{"formula": "α-cristobalite SiO₂(101) with a single-silanol density of 4.9 nm⁻²", "case": "band of the Hf-Cl stretch of Cl bonded to Hf (one mode per cell) at the reacting site after the step Zr-O-H* + HfCl4 → Zr-O-HfCl3* + HCl (earlier: ZrCl4 binds at O-H and loses Cl as HCl, then H2O replaces the grafted group's Cl with OH, releasing HCl (three times)), in-plane cell area of 1.6 nm²", "xc": "r²SCAN+rVV10", "remark": "such values missed their lab check in r2SCAN+rVV10; the product may have lower forms; less sure, as it couples to atoms that were held", "ν̃_harm [1/cm]": 327, "ω_harm (D in place of H) [1/cm]": 321}
{"formula": "amorphous InGaZnO₄ with a surface OH density of 6.9 nm⁻²", "case": "band of the O-H stretch of hydrogen-bonded OH bonded to Al, Ga and In (one mode per cell) at the reacting site after the step O-H* + O-AlMe2* → (O)2AlMe* + CH4 (earlier: AlMe3 monomer binds at O-H and loses Me as CH4), in-plane cell area of 1.2 nm²", "xc": "rev-vdW-DF2", "remark": "such values missed their lab check in r2SCAN+rVV10; one small patch, and a learned potential made the glass; the product may have lower forms", "ν̃_harm [1/cm]": 2960}
{"formula": "hydroxylated monoclinic HfO₂(1̄11) slab carrying 2.3 bridging and 2.3 terminal OH groups per square nanometer", "case": "band of the antisymmetric stretch of H bonded to Hf and Si (the lower in wavenumber of 2 such; one mode per cell) at the reacting site after the step O-H* + SiH3(NSi2H6) → O-SiH3* + disilazane, in-plane cell area of 1.3 nm²", "xc": "rev-vdW-DF2", "remark": "such values missed their lab check in r2SCAN+rVV10; the product may have lower forms", "ν̃_harm [1/cm]": 1438}
{"formula": "β-Si₃N₄(0001) with surface densities of 6.0 nm⁻² for NH₂ and 6.0 nm⁻² for NH", "case": "band of the scissor of NH2 bonded to Hf and Si (one mode per cell) at the reacting site before the step N-Hf(NH2)(NMe2)2* + NH3 → N-Hf(NH2)2(NMe2)* + HNMe2 (earlier: Hf(NMe2)4 binds at N-H and loses NMe2 as HNMe2, then NH3 replaces the grafted group's NMe2 with NH2, releasing HNMe2), in-plane cell area of 1.5 nm²", "xc": "DFT (PBEsol)", "remark": "such values missed their lab check in r2SCAN+rVV10", "ν̃_harm [1/cm]": 1509}
{"formula": "otherwise H-terminated Si(110)", "case": "band of the bend of GeH bonded to Ge and two Si (2 modes per cell) at the reacting site before the step CH3* + H* → CH4(g) (at two bonded surface atoms (Ge-CH3 and Ge-H)), in-plane cell area of 1.3 nm²", "xc": "DFT (PBEsol)", "intensity-weighted mean harmonic frequency [1/cm]": 545}
{"formula": "pristine Ru(0001)", "case": "band of the antisymmetric N-C stretch of CH3 bonded to N (mixed with the rock of CH3 bonded to N; the lower in wavenumber of 2 such; 2 modes per cell) at the reacting site after the step Ta(NMe2)5 → Ta(NMe2)4* + NMe2*, in-plane cell area of 1.0 nm²", "xc": "rev-vdW-DF2", "remark": "such values missed their lab check in r2SCAN+rVV10; the product may have lower forms", "intensity-weighted mean harmonic frequency [1/cm]": 998}